First-principles data

one-shot HSE06 on r²SCAN+rVV10 orbitals and geometries gives an isolated slab with 8 metal-atom layers built from bulk ferroelectric Pca21 HfO2 in the (101) orientation (polar axis along c, 1 H2O adsorbed on each surface per 36 Å² cell) (remark: not checked against measurements; it may have no barrier to the lower form; sensitive to the arrangement of H; only metastable) a change in ionization potential relative to the bare film (from the bulk VBM, averaged over both surfaces) of 0.23 eV.